Computed values

| compound | symmetry | case | theory | result |
|---|---|---|---|---|
| trigonal PbCaSb4O12 | P-31m, No. 162 | -1% [1-100] uniaxial strain | PBEsol | energy relative to the unstrained cell 0.691 meV/atom; uniaxial stress, positive in tension -1.672 GPa |
| monoclinic GaAlSe3 | C2/m, No. 12 | ε_biax = -1% in the (001) plane | PET-OMat-S (machine-learned potential) | energy relative to the unstrained cell 1.738 meV/atom; mean in-plane stress, positive in tension -1.250 GPa |